Calculated properties

Formula, Symmetry, Functional, Bulk modulus B [GPa]
Ti3W13, R-3m, DFT-r2SCAN, 276
tetragonal AgCuAl2Se4, I-42m, DFT-r2SCAN, 66
orthorhombic AuAsS, Pca21, r2SCAN+D4, 43
monoclinic ZnSnNb2O8, C2/c, DFT-r2SCAN, 183